DFT results

formula  space group  system  functional  remark  separation of the neighboring molybdenum atoms pulled apart most under tensile loading to 22.5% strain [Å]  separation of the neighboring molybdenum atoms pulled apart most under tensile loading to 25% strain [Å]  separation of the neighboring molybdenum atoms pulled apart most under tensile loading to 27.5% strain [Å]
Mo  Im3̄m, no. 229  under [221] uniaxial tensile stress  r2SCAN  past the first instability in r2SCAN  3.341  3.413  3.488